First-principles data

Q: What does r2SCAN give for a (010)-oriented slab of Pd8AgZn2 (film thickness ~10 Å, plane indexed on the ordered lattice, Pt replacing the outermost Pd atoms)?
A: The workfunction is 5.3 eV.

Task: estimate the PBEsol result for the (101) Nb4Sn3 surface (I4/mmm, tetragonal) (d_slab = 3.5 Å).
Answer: workfunction 3.8 eV

Q: What does OFR2 give for the (101) Rh2CuAl3 surface (P4/mmm, tetragonal) (d_slab = 11.2 Å)?
A: The workfunction is 4.1 eV.

Task: estimate the v2-sregTM result for the (101) Sc4AgZn surface (P4/mmm, tetragonal) (d_slab = 9.4 Å).
Answer: workfunction 3.2 eV

Q: What does HSE06 give for the (100) surface of SrCuNiP2 (I-4m2) (6.0 Å film)?
A: The workfunction is 3.6 eV.

Q: What does HSE06 give for the (10-10) surface of CoNi2Zn (R-3m) (5.8 Å film)?
A: The workfunction is 4.2 eV.

Task: estimate the HSE06 result for a (010)-oriented slab of IrCo (~8 Å thick ({0001} of the parent hexagonal lattice), outermost Co replaced by Ni) (remark: doubtful).
Answer: workfunction 4.9 eV

Task: estimate the HSE06 result for the (001) surface of RuIr (Pmma) (9.4 Å film).
Answer: workfunction 5.3 eV

Task: estimate the LDA result for the (11-20) Ru2CoCu surface (P-6m2, hexagonal) (d_slab = 3.9 Å).
Answer: workfunction 4.3 eV

Task: estimate the r2SCAN+SOC result for the (10-10) CaAu2In surface (P6_3/mmc, hexagonal) (d_slab = 12.2 Å).
Answer: workfunction 3.5 eV

Q: What does r2SCAN+D4 give for the (11-20) LuLaO2 surface (R-3m, rhombohedral) (d_slab = 6.7 Å)?
A: The workfunction is 2.9 eV.

Task: estimate the PBEsol+SOC result for a (0001)-oriented slab of Co (cobalt) (≈10-Å-thick layer).
Answer: workfunction 5.1 eV

Q: What does PBEsol give for the (11-20) surface of Sc4Pt2CuZn (R-3m) (6.9 Å film)?
A: The workfunction is 3.7 eV.

Task: estimate the HSE06 result for the (010) surface of Ba3LaO4 (C2/m) (9.4 Å film).
Answer: workfunction 2.5 eV

Q: What does HSE06 give for the (001) surface of Ti3Ta2C4 (C2/m) (13.0 Å film)?
A: The workfunction is 3.8 eV.

Task: estimate the PBEsol result for the (001) MnCoPt2Ni2 surface (P2/m, monoclinic) (d_slab = 12.7 Å).
Answer: workfunction 5.1 eV